Crystal	Space group	Method	Magnetic moment [μB/atom]
(PH4)(PF3)2(PO2F2)	P2	r2SCAN+rVV10	0.00
MnCu₄P₂	P4₂/mnm	r2SCAN+rVV10	0.00
ZrFe₄As₂	P4₂/mnm	GGA-PBEsol	0.81
cadmium disulfate (CdS₂O₇)	C2/c	r2SCAN+rVV10	0.00
Na₂CaO₂	Pbcn	r²SCAN	0.00
Mo3Se2I2	R3	r²SCAN	0.00
Cs₂CuBi	Cmcm	HSEsol	0.00
RbScF₄	P4/mbm	r2SCAN+rVV10	0.00
GdHTe	P63/mmc	r²SCAN	0.00
AgMnF₄	P1̄	r2SCAN+U	0.00
SnBiAsTe	P2₁/m	rev-vdW-DF2	0.00
UNb₃B₆	R3m	GGA-PBE	0.00